Computed values

formula  functional  remark  shortest distance to an Pt atom at the bottom of the step [Å]  q_Bader at the step foot [e]  absolute Hirshfeld spin moment at the foot of the step [μB]
isolated Zr(ads) at step B (triangular microfacet) of Pt(111)  PBEsol  the adatom is metastable, as it's lower once it enters or rearranges the surface  2.57  1.65  0.00